Simulation summary

Crystal & System & Method & Shortest Ti-Ir distance from the solute [Å] & net Bader charge of the Ti solute [e] & Voronoi polyhedral volume of the Ti solute atom [Å3] \\
\hline
Ti impurity at the Σ9 (221)[1-10] symmetric tilt grain boundary in face-centered cubic Ir & most favorable segregation site, 1 solute per 0.89 nm² & DFT-r2SCAN & 2.62 & 1.63 & 14.1 \\